First-principles data

Ca2PaN2 (P-3m1) by vdW-DF-cx → volume 19 Å³ per atom
AgCuF7 (Imma) by PBE → volume 16 Å³ per atom